DFT results

Compound  Space group  Case  Theory  Remark  Result
MnCoFe3Ni3  P-4m2  -  revPBE  -  density of electronic states g(E) within roughly 0.4 eV on either side of the Fermi level 1.112 states/eV per atom; spin polarization near E$_{F}$ -32.26 %; highest spin moment of any atom 2.833 Bohr magnetons
monoclinic ThPd$_{4}$Al$_{8}$  C2/m, #12  neutral antisite thorium on the palladium sublattice, 26-atom cell  PBEsol  -  density of electronic states g(E) within roughly 0.4 eV on either side of the Fermi level 0.390 states/eV per atom
tetragonal LiFeP  P4/nmm, #129  cobalt replacing iron, 1 in 8  LDA  -  density of electronic states g(E) within roughly 0.4 eV on either side of the Fermi level 0.459 states/eV per atom
orthorhombic HfTi$_{2}$VO$_{8}$  Cmm2, #35  -  r2SCAN  -  density of electronic states g(E) within roughly 0.4 eV on either side of the Fermi level 0.076 states/eV per atom; spin polarization near E$_{F}$ 98.27 %; highest spin moment of any atom 0.796 Bohr magnetons
Pt8Ge3Si5  Pm  Bi substituting for Ge (next to 2 Ge and 6 Pt), 1 in 6  PBEsol  -  density of electronic states g(E) within roughly 0.4 eV on either side of the Fermi level 0.304 states/eV per atom
rhombohedral Hg$_{2}$STe  R3m, #160  -  LAK  -  density of electronic states g(E) within roughly 0.4 eV on either side of the Fermi level 0.083 states/eV per atom
hexagonal ScAgSn  P$\bar{6}$2m, #189  -  PBEsol  -  density of electronic states g(E) within roughly 0.4 eV on either side of the Fermi level 0.298 states/eV per atom
orthorhombic Co$_{3}$Ni$_{3}$Cd$_{2}$N$_{2}$  Pmmm, #47  oxygen replacing nitrogen (next to 4 Co and 2 Ni), 25% O  PBEsol  -  density of electronic states g(E) within roughly 0.4 eV on either side of the Fermi level 0.845 states/eV per atom; spin polarization near E$_{F}$ -46.41 %; total spin magnetic moment of the cell 7.038 Bohr magnetons; highest spin moment of any atom 1.032 Bohr magnetons
monoclinic Sn$_{2}$Si$_{3}$C$_{4}$Ge  Cm, #8  neutral carbon monovacancy (site 2 of 4), 30-atom cell  TPSS  -  density of electronic states g(E) within roughly 0.4 eV on either side of the Fermi level 0.234 states/eV per atom
hexagonal SiC(11$\bar{2}$0) surface  P6$_{3}$/mmc, #194  8.6 Å film  PBE  doubtful  density of electronic states g(E) within roughly 0.4 eV on either side of the Fermi level 0.139 states/eV per atom
monoclinic PtPdSi$_{2}$  P2$_{1}$/m, #11  neutral palladium monovacancy, 32-atom cell  rev-vdW-DF2  -  density of electronic states g(E) within roughly 0.4 eV on either side of the Fermi level 0.259 states/eV per atom
Si2CGe  P-4m2  neutral Ge vacancy, 32-atom cell  SCAN  -  density of electronic states g(E) within roughly 0.4 eV on either side of the Fermi level 0.149 states/eV per atom